Simulation summary

According to HSE, tetragonal ordered Zr0.75Ti0.25N (100) (I4/mmm) (9.0 Å thick film) has a calculated band gap of 0.0 eV.
At the HSE12 level, an In-on-Si substitution (InSi) in tetragonal ThSiSe (I4/mmm) (on 1 of 10 sublattice sites) (remark: doubtful) shows a density of states within about 0.4 eV of the Fermi level of 0.163 states/eV per atom.
According to GGA-PBEsol, monoclinic Rb2MgZn2Se4 (rubidium magnesium zinc selenide) (C2/m) has a lowest optical phonon at the zone centre (negative if imaginary) of 55.00 cm⁻¹.
According to HSE12, the (10-10) facet of hexagonal Sc6PtTe2 (scandium platinum telluride) (P-62m) (20.1 Å thick film) (remark: doubtful: it includes the strain energy of another functional's geometry) has a surface energy of 0.8 J/m².
At the HSE level, cubic PdAu7 intermetallic (Fm-3m) shows a formation energy of -0.1 eV per atom.
At the PET-OMat-S (machine-learned potential) level, orthorhombic TiMoAl2 intermetallic (Imm2) shows a lowest optical phonon at the zone centre (negative if imaginary) of 170.8 cm⁻¹.
At the r²SCAN level, neutral Cu on the Al site (CuAl) (14-fold site) in orthorhombic YbCu4Al8 intermetallic (Immm) (26 atoms per supercell) (remark: doubtful) shows a density of states within about 0.4 eV of the Fermi level of 0.690 states/eV per atom.
At the vdW-DF3-opt1 level, an O-on-C substitution (OC) in tetragonal TiNb4C4 (titanium niobium carbide) (I4/m) (on 1 of 16 sublattice sites) shows a density of states within about 0.4 eV of the Fermi level of 0.447 states/eV per atom.
According to r²SCAN, monoclinic Sr6LiMgPd6 intermetallic (C2/m) has a formation energy of -0.6 eV per atom.
According to r²SCAN, a (001) film of Ni8Ga2Sb (nickel gallium antimonide) (approximately 11 Å thick, indexed in the ordered unit cell, with Co on the outermost Ni sites) has a work function of 4.3 eV.
According to HSE, paramontroseite VO2 (Pnma) (remark: doubtful) has a calculated band gap of 0.8 eV. Measurements on VO2 (phase not stated) find a band gap of 0.67 eV (semiconducting state, below transition).
At the GGA-PBEsol level, the (100) surface of tetragonal TlS (I4/mcm) (7.7 Å film) shows a surface energy of 0.2 J/m².